Task: estimate the B3LYP-D4/C-PCM with 12 explicit outer waters result for NH2OH in water (singlet, protonated at O on N; ligand, in any protonation state: hydroxylamine).
Answer: mean H-bond count with outer waters (solute as donor) 1.7 and average number of hydrogen bonds accepted from outer-sphere water molecules 2

Task: estimate the HISS result for the •Ga≡N3 defect near the Si3N4/GaN(1-100) interface (0.7 Å into the GaN from interface 1, total charge 0, reaction: Ga• + H2 → Ga-H + H) (remark: one path at one site in one model; a doubtful saddle; no saddle lies above both ends; not checked against measurements).
Answer: transition-state energy relative to the isolated neutral dangling bond and gas-phase H2 1.58 eV

Q: What does transition-state theory on HSE06-D3(BJ)//r²SCAN+rVV10 give for the reaction O-H* + Ru(EtCp)(dmpd) → O-Ru(EtCp)* + Hdmpd (Ru(EtCp)(dmpd) = (2,4-dimethylpentadienyl)(ethylcyclopentadienyl)ruthenium) on amorphous SiO2 with 4.1 OH per nm² (1.45 nm² cell, gas at 10 Pa) (remark: not checked against measurements; one patch of a glass that a learned potential made; the slab has a lower form)?
A: The activation energy from the local Arrhenius slope for gaseous product desorption at 250 °C is 1.54 eV and the decadic logarithm of the rate constant for release of the gaseous product from the surface in s⁻¹ at 250 °C is 4.8.

Q: What does ωB97M-V//ωB97X-D3(BJ) give for bond cleavage in gaseous SF5⁻ yielding SF4⁻ and a neutral F atom (remark: not checked against measurements)?
A: The ΔE of dissociation at 0 K is 4.21 eV.